First-principles data

compound, space group, method, result
potassium cadmium telluride (K2Cd3Te4), Pnma, r2SCAN+rVV10 shifted to the HSE06 gap, calculated absorption onset relative to the band gap 0.07 eV; optical absorption edge at 10 μm⁻¹ (direct transitions only) 3.20 eV; coefficient of direct absorption for 589 nm light 0.00 per μm; limiting efficiency of a 0.5-micrometre-thick solar cell based on the direct absorption spectrum 13.5 %
Li2YNpS4, P2/m, r2SCAN shifted to the HSE06 gap, calculated absorption onset relative to the band gap 0.22 eV; optical absorption edge at 10 μm⁻¹ (direct transitions only) 2.51 eV; coefficient of direct absorption for 589 nm light 2.8 per μm; limiting efficiency of a 0.5-micrometre-thick solar cell based on the direct absorption spectrum 19.6 %
Cd2PCl, I-42d, r2SCAN+rVV10 shifted to the HSE06 gap, calculated absorption onset relative to the band gap 0.11 eV; optical absorption edge at 10 μm⁻¹ (direct transitions only) 3.02 eV; coefficient of direct absorption for 589 nm light 1.6 per μm; limiting efficiency of a 0.5-micrometre-thick solar cell based on the direct absorption spectrum 19.8 %
PtPS, Pbcn, r2SCAN+rVV10 shifted to the HSE06 gap, calculated absorption onset relative to the band gap 0.21 eV; optical absorption edge at 10 μm⁻¹ (direct transitions only) 2.92 eV; coefficient of direct absorption for 589 nm light 0.00 per μm; limiting efficiency of a 0.5-micrometre-thick solar cell based on the direct absorption spectrum 8.2 %
barium arsenide (BaAs), P-62m, r2SCAN+rVV10 shifted to the HSE06 gap, calculated absorption onset relative to the band gap 0.78 eV; optical absorption edge at 10 μm⁻¹ (direct transitions only) 1.90 eV; coefficient of direct absorption for 589 nm light 17 per μm; limiting efficiency of a 0.5-micrometre-thick solar cell based on the direct absorption spectrum 15.7 %
barium calcium gallium telluride (Ba2CaGaTe5), Cmc21, r2SCAN+rVV10 shifted to the HSE06 gap, calculated absorption onset relative to the band gap 0.26 eV; optical absorption edge at 10 μm⁻¹ (direct transitions only) 0.93 eV; coefficient of direct absorption for 589 nm light 11 per μm; limiting efficiency of a 0.5-micrometre-thick solar cell based on the direct absorption spectrum 15.1 %
manganese oxide (Mn15O28), P-1, r2SCAN+U shifted to the HSE06 gap, calculated absorption onset relative to the band gap 0.00 eV; optical absorption edge at 10 μm⁻¹ (direct transitions only) 2.05 eV; limiting efficiency of a 0.5-micrometre-thick solar cell based on the direct absorption spectrum 22.7 %
IrTe2Cl, R3m, r2SCAN+rVV10 shifted to the HSE06 gap, calculated absorption onset relative to the band gap 0.67 eV; optical absorption edge at 10 μm⁻¹ (direct transitions only) 2.03 eV; coefficient of direct absorption for 589 nm light 16 per μm; limiting efficiency of a 0.5-micrometre-thick solar cell based on the direct absorption spectrum 14.5 %